DFT results

formula	system	theory	remark	result
alpha-germanium	nearest-neighbor H_i–O_i pair, at the measured lattice, charge +1, C2 symmetry, local vibrational mode: the highest of 5, mainly a stretch of O-H	r2SCAN	-	Δω_harm (H→D at the defect) -950.6 cm-1; harmonic frequency ratio r = ω(H)/ω(D) for deuterium substitution of the defect's hydrogen 1.373; harmonic wavenumber shift Δν on substituting ¹⁸O for ¹⁶O at the defect's oxygen site -11.6 cm-1
an isolated pair of neutral Te and Xe atoms	lowest electronic state found, the interaction energy over the bare nuclei's repulsion	scalar-relativistic r²SCAN	not checked against measurements	screening function χ at an internuclear separation of 1.4 Å 0.00262; screening function χ at an internuclear separation of 1.5 Å 0.00198; screening function χ at an internuclear separation of 1.6 Å 0.00148; screening function χ at an internuclear separation of 1.8 Å 0.000804; screening function χ at an internuclear separation of 2 Å 0.000419; screening function χ at an internuclear separation of 2.2 Å 0.000212
amorphous In-Ga-Zn-O (In:Ga:Zn = 3:1:1)	O atom (neighbours Zn at 1.89 Å (which has 3 O), Zn at 1.97 Å (4 O), Zn at 2.04 Å (4 O), Zn at 2.12 Å (4 O); 3.14 Å from the defect) at an O vacancy (charge +2; the missing O was bonded to 1 In and 3 Zn; nearest metals Zn at 2.2 Å, Zn at 2.6 Å, In at 2.7 Å, Zn at 2.7 Å and Zn at 3.3 Å)	r2SCAN	such values missed their lab check; a learned potential made the glass	¹⁷O quadrupolar coupling constant C_Q -1.25 MHz; η_Q 0.56
gaseous WCp2H2⁻	doublet, anion of: bis(cyclopentadienyl)dihydridotungsten	ωB97X-D3(BJ)	the ion is at best metastable	highest Hirshfeld spin population on one cyclopentadienyl ligand 0.31; Hirshfeld N_α − N_β for each terminal H on the central W 0.01
gaseous InEt2(hmds)⁺	doublet, cation of: (bis(trimethylsilyl)amido)diethylindium (INCA-1)	ωB97X-D3(BJ)	-	zero-point vibrational energy 9.799 eV
aqueous cleavage of the Si-H bond of Si(AsH2)(SiH3)(OH)-H (a cluster model of silicon with arsenic) by HF	3 further explicit waters, etchant at 1 mol/L, associative path	B3LYP-D4/C-PCM	this method missed its lab check	ΔG at 25 °C from the lower to the upper of the two points defining the ωB97M-V barrier 74.5 kJ mol⁻¹
amorphous In-Ga-Zn-O (In:Ga:Zn = 2:3:1)	O atom (bonded to 2 In and 1 Ga; 3.56 Å from the defect) at an O vacancy holding one H (charge +1; as H on metal; the missing O was bonded to 2 In, 1 Ga and 1 Zn; nearest metals Ga at 1.8 Å, In at 2.1 Å, Zn at 2.5 Å, In at 2.5 Å and In at 3.6 Å)	r2SCAN	such values missed their lab check; a learned potential made the glass	¹⁷O quadrupolar coupling constant C_Q 5.84 MHz; η_Q 0.31
reaction Si2H6* + Br* → SiH3SiH2* + HBr* on Si-terminated C54-TiSi2(111) precovered with 8.8 Br per nm²	1.36 nm² cell	optB88-vdW//rev-vdW-DF2	the same calculation in rev-vdW-DF2 missed its lab check on clean surfaces' barriers; the surface itself rearranges; an adsorbed state may be short-lived; the layer rearranges into a higher form than its reference, and a lower one may exist; the layer has a lower arrangement that the search missed; the barrier may be too high, as the path starts above the reactants' lowest state; the layer rearranges into a lower form than its reference; the search may have missed a lower arrangement of the layer; may include a further rebuilding of the surface; the layer is metastable	reverse activation energy relative to the separately adsorbed products 0.77 eV
Al/Rh-terminated RhAl(110) with adsorbed C2H6	-	RPBE//rev-vdW-DF2	the same calculation in rev-vdW-DF2 missed its lab check	adsorption energy (negative values indicate binding) 0.17 eV; formation energy relative to CH4(g) and H2(g) 0.99 eV
aqueous cleavage of the Si-O bond of Si(CH3)-O at a corner of the cage Si4O6, whose other corners bear H (a cluster model of a low-k organosilicate) by HF2⁻	3 further explicit waters, etchant at 1 mol/L, associative path	ωB97M-V/SMD//B3LYP-D4	this method missed its lab check	ΔG‡ at 25 °C (maximum rise in G from the reactants or any prior minimum) 45.2 kJ mol⁻¹; log10 of the reaction rate per bond in 1/s from the Eyring equation at 25 °C with 1 M etchant 4.9; log10 k_Eyring (second order, per bond, k in L mol⁻¹ s⁻¹, dilute limit, 25 °C) 4.9
gas-phase insertion reaction of SiF2 with TaBr5 giving Ta(SiBrF2)Br4	-	collision theory for hard spheres 5 Å across	not checked against measurements; no saddle was found, and the real rate may be far lower; may be far slower at low pressure	common logarithm of an upper bound on the second-order rate coefficient in cm³ molecule⁻¹ s⁻¹ at 100 °C in the infinite-pressure limit -9.5; common logarithm of an upper bound on the second-order rate coefficient in cm³ molecule⁻¹ s⁻¹ at 200 °C in the infinite-pressure limit -9.5; common logarithm of an upper bound on the second-order rate coefficient in cm³ molecule⁻¹ s⁻¹ at 300 °C in the infinite-pressure limit -9.4; common logarithm of an upper bound on the second-order rate coefficient in cm³ molecule⁻¹ s⁻¹ at 400 °C in the infinite-pressure limit -9.4
splitting of CNH* into NH* and C* on Al-terminated θ-CuAl2(001)	-	harmonic transition-state theory on RPBE//rev-vdW-DF2	-	log10 of the forward rate constant in s⁻¹ at 200 °C 3.3; log10 of the forward rate constant in s⁻¹ at 300 °C 5.0; log10 of the forward rate constant in s⁻¹ at 400 °C 6.3; log10 of the reverse rate constant in s⁻¹ at 300 °C, per site at unit coverages -7.5
pair of neutral Br and W atoms in vacuum	lowest electronic state found, the interaction energy over the bare nuclei's repulsion	scalar-relativistic r²SCAN	not checked against measurements	screening function χ at an internuclear separation of 0.35 Å 0.0830; screening function χ at an internuclear separation of 0.4 Å 0.0648; screening function χ at an internuclear separation of 0.45 Å 0.0514; screening function χ at an internuclear separation of 0.5 Å 0.0410; screening function χ at an internuclear separation of 0.6 Å 0.0257; screening function χ at an internuclear separation of 0.7 Å 0.0167
gas-phase dissociative electron attachment e⁻ + AlH(NHMe) → AlH + NHMe⁻	-	B2GP-PLYP-D3(BJ)//ωB97X-D3(BJ)	not checked against measurements	thermodynamic threshold (T = 0 K) 2.45 eV
bare Mo(110) surface	ordered monolayer of the carboxylic acid C7H6O2 (R-COOH → RCOO* + ½ H2, R = phenyl), 4.09 molecules per nm², 2 per cell	optB88-vdW on rev-vdW-DF2 geometries	this kind of calculation missed its lab check; such changes were mostly too negative; noisy by about 0.05 eV; a carboxylate has bent over, and binds through its carbon too	overlayer-induced change in work function ΔW -0.85 eV
reaction Ni(CH2CHCH2)Cp(g) + 2 SiH4(g) → NiSi2(s) + 4 C2H2(g) + 5 H2(g)	-	ωB97M-V with measured sublimation enthalpies and rev-vdW-DF2's formation energy of the solid	this method missed its lab check	ΔH(298 K) of reaction 5.37 eV